Q: What does HSE06 give for molybdenum at a substitutional site in cubic diamond (carbon) (neutral defect with 2 unpaired electrons) (remark: from a small supercell, whose images affect the defect strongly)?
A: The d(Mo–C) for the 4 closest C atoms is 1.85 Å and the Mo–C stretching force constant for the 4 nearest C neighbors is 32.3 eV/Å².